crystal; space group; functional; result
In5 Ir1; Pmma; r²SCAN; "ε″ (interband, 3 eV) 17; ε″ (interband, 5 eV) 5.8"
Ba3Bi4O12; Im-3m; r²SCAN; "ε″ (interband, 0.5 eV) 18; ε″ (interband, 0.75 eV) 5.7; ε″ (interband, 1 eV) 2.6; ε″ (interband, 1.25 eV) 1.2; ε″ (interband, 1.5 eV) 0.65; ε″ (interband, 2 eV) 1.3"
SrPt2AlSi; P4/nmm; r²SCAN; "ε″ (interband, 0.5 eV) 82; ε″ (interband, 0.75 eV) 64; ε″ (interband, 1 eV) 36; ε″ (interband, 1.25 eV) 19; ε″ (interband, 1.5 eV) 13; ε″ (interband, 2 eV) 7.9"
Ti3B3N; Cmcm; r²SCAN; "ε″ (interband, 3 eV) 12; ε″ (interband, 5 eV) 8.9"
Ga4 Rh1 Y1; Pmma; r²SCAN; "ε″ (interband, 3 eV) 17; ε″ (interband, 5 eV) 10"
Ga1 La1 Ni2 P1; P4/nmm; r²SCAN; "ε″ (interband, 0.5 eV) 75; ε″ (interband, 0.75 eV) 34; ε″ (interband, 1 eV) 21; ε″ (interband, 1.25 eV) 14; ε″ (interband, 1.5 eV) 14; ε″ (interband, 2 eV) 12"
As5 Ba2 Cu6; I4/mmm; r²SCAN; "ε″ (interband, 3 eV) 7.4; ε″ (interband, 5 eV) 8.8"
HfTaGe; Pnma; r²SCAN; "ε″ (interband, 0.5 eV) 51; ε″ (interband, 0.75 eV) 44; ε″ (interband, 1 eV) 30; ε″ (interband, 1.25 eV) 27; ε″ (interband, 1.5 eV) 24; ε″ (interband, 2 eV) 20"
Mg2Ni3P; P63/mmc; r²SCAN; "ε″ (interband, 0.5 eV) 85; ε″ (interband, 0.75 eV) 51; ε″ (interband, 1 eV) 42; ε″ (interband, 1.25 eV) 27; ε″ (interband, 1.5 eV) 20; ε″ (interband, 2 eV) 13"
Cu3 Pd3 Zn2; Pmmm; r²SCAN; "ε″ (interband, 0.5 eV) 34; ε″ (interband, 0.75 eV) 18; ε″ (interband, 1 eV) 27; ε″ (interband, 1.25 eV) 34; ε″ (interband, 1.5 eV) 24; ε″ (interband, 2 eV) 16"
Ag1 Ca3 Pd2; P4/mmm; r²SCAN; "ε″ (interband, 3 eV) 3.9; ε″ (interband, 5 eV) 3.8"
Ti4CuAu; P4/mmm; r²SCAN; "ε″ (interband, 0.5 eV) 73; ε″ (interband, 0.75 eV) 51; ε″ (interband, 1 eV) 32; ε″ (interband, 1.25 eV) 34; ε″ (interband, 1.5 eV) 33; ε″ (interband, 2 eV) 28"
La4 O1; Pm-3m; r2SCAN+rVV10; "ε″ (interband, 3 eV) 6.0; ε″ (interband, 5 eV) 2.9"
Ac4 Ir2 Se1; R-3m; r2SCAN+rVV10; "ε″ (interband, 3 eV) 11; ε″ (interband, 5 eV) 5.1"
La3Pd2CuAl3; P-62m; r²SCAN; "ε″ (interband, 0.5 eV) 49; ε″ (interband, 0.75 eV) 39; ε″ (interband, 1 eV) 38; ε″ (interband, 1.25 eV) 37; ε″ (interband, 1.5 eV) 29; ε″ (interband, 2 eV) 21"
Mg3 Pd2 Zn4; C2/m; r²SCAN; "ε″ (interband, 0.5 eV) 69; ε″ (interband, 0.75 eV) 43; ε″ (interband, 1 eV) 38; ε″ (interband, 1.25 eV) 35; ε″ (interband, 1.5 eV) 29; ε″ (interband, 2 eV) 16"